Computed values

Compound  Space group  Functional  Remark  net magnetization [μB/atom]
titanium(III) oxide  #71  DFT-r2SCAN  -  0.00
La2Fe2GeSi3  #38  DFT-r2SCAN  the magnetic order is undecided  0.67
CuNiCoFeO4  #8  r2SCAN+U  -  0.00
GeSbBr8  #2  r2SCAN+rVV10  -  0.00
Ti7Mn8Sn5  #87  DFT-r2SCAN  -  0.85
HfNi3H  Pm-3m  DFT-r2SCAN  the magnetic order is undecided  0.12
Tl2Sn2S3  #199  r2SCAN+rVV10  -  0.00
NaInS2  #166  DFT-HSE06  -  0.00